DFT results

crystal	symmetry	functional	result
K$_{3}$Cu$_{2}$AgP$_{2}$	C2/m, #12	r²SCAN	magnetic moment 0.00 μB per atom
CsK$_{2}$Cu$_{3}$P$_{2}$	R$\bar{3}$m, #166	HSE06	computed least direct gap 1.99 eV
CsLiCd$_{2}$Te$_{3}$	P222$_{1}$, #17	HSE06	computed least direct gap 2.11 eV
Na$_{3}$TaO$_{4}$	P2/c, #13	PBE	volume 12.6 Å³ per atom